{"compound": "LiPtPd2", "space_group": "Cmmm", "method": "PET-OMAD-S (machine-learned potential)", "mean atomic volume [Å3/atom]": 13.9}
{"compound": "In8N5As3", "space_group": "P3m1", "system": "neutral In vacancy (site 4 of 8), 48-atom supercell, elemental reference states", "method": "r2SCAN+SOC", "formation energy E_f [eV]": -0.04}